DFT results

NbO (space group Pm-3m) by r²SCAN → principal plasma energy ratio ħω_p,mid/ħω_p,max 1, solar-weighted absorptance of a planar surface 42 %, T_vis (daylight, 10 nm thick film) 22 %, plasmonic quality factor −ε1/ε2 at 633 nm 0.05, 633 nm reflectivity 55 %, ΔR between polarizations at 633 nm 0 points
calcite-type VBO3 by r2SCAN+U+rVV10 → formation enthalpy -2.64 eV atom⁻¹
B1 CaPo, temperature: 300, mass of: Ca, mass: 60.0 by Boltzmann equation in the hybrid HSE06, with Ca's mass set to 60 → average κL at room temperature (HSE06 BTE, one element's mass modified) 6.31 W/mK, maximum directional κ_lat at room temperature from the phonon BTE with HSE06 force constants and an artificial mass for one element 6.31 W/mK, HSE06 Boltzmann-transport lattice thermal conductivity κl along the poorest-conducting direction at room temperature after mass substitution on one element 6.31 W/mK, lattice thermal conductivity anisotropy ratio κ_max/κ_min at room temperature (BTE, HSE06, one element's mass changed) 1.00, HSE06-BTE mean phonon thermal conductivity κph at room temperature with no isotope disorder and the mass of one element substituted 6.33 W/mK, phonon ⟨Γ/ω⟩ at room temperature (HSE06, BTE, modified mass for one element) 1.86 %
tetragonal BeAg2SiTe4 (space group I-4) by HSE06 with spin-orbit coupling where it matters, over all directions → average electron effective mass 0.35 mₑ
trigonal MnBaTeO6 (space group P312) by Boltzmann equation in the hybrid HSE06 → off-diagonal fraction κOD/κL at room temperature from phonon Boltzmann transport at the HSE06 level 1.66 %, mode-averaged phonon linewidth normalized by frequency at room temperature with the HSE06 hybrid functional 0.8 %
ScZr3O (space group Pm-3m) by r²SCAN → relative width of the superconducting gap distribution on the Fermi surface in r2SCAN, with any spin-orbit coupling correction 61 %, clean-limit London penetration depth 63.5 nm, ξ_clean (r²SCAN, incl. spin-orbit coupling correction, if any) 37 nm, r2SCAN λ⟨ω²⟩ with spin-orbit correction where applied 350 meV², ω_log (r2SCAN, with any SOC correction) 17.0 meV
trigonal Ga2Mg2Te5 (space group P-3m1) by r2SCANh → theoretical smallest direct band-gap energy Eg,dir 0.88 eV, theoretical band gap in the presence of spin-orbit coupling 0.62 eV, crystallographic density Dx 5.02 g/cm^3, E_compound − E_competing phases 39 meV atom⁻¹
orthorhombic Pt3Fe13(111) surface (space group Amm2) by r²SCAN → surface energy 2.26 J/m^2
Ti2VO5 (space group C2/c) by HSE06, on the structure from r2SCAN+U → high-frequency dielectric constant (HSE06) 8.35
rhombohedral Pd20Te7 (space group R-3) by r²SCAN → imaginary part of the interband dielectric function averaged over 800–2500 nm 40.3, average 700–1350 nm optical absorption per particle volume for a small spherical nanoparticle in water 5.4 μm² per μm³, average 400–700 nm optical absorption per particle volume for a small spherical nanoparticle in water 17.7 μm² per μm³
Cs2CuCrS4 (space group Fddd) by r²SCAN → ΔR between polarizations at 633 nm 11 points, imaginary part of the interband dielectric function averaged over 800–2500 nm 1.2, average 700–1350 nm optical absorption per particle volume for a small spherical nanoparticle in water 2.14 μm² per μm³, average 400–700 nm optical absorption per particle volume for a small spherical nanoparticle in water 10.1 μm² per μm³
PbTi2O6 (space group C2/m) by r²SCAN → modulus of rigidity 65 GPa, E 173 GPa
chalcopyrite SnZnP2 (space group I-42d) by DD-r2SCANH with spin-orbit coupling → theoretical E_gap 1.70 eV; vs lab value: band gap = 1.62 eV
Suzuki-type CdNa6Cl8 by Boltzmann equation in r2SCAN → mean relative spectral width of the phonon modes at room temperature from Boltzmann transport theory at the r²SCAN level 4.57 %
rhombohedral TiMgBi2O6 (space group R3) by r²SCAN → formation enthalpy -2.25 eV atom⁻¹
NiIrB (space group Fdd2) by r²SCAN → formation enthalpy -0.22 eV atom⁻¹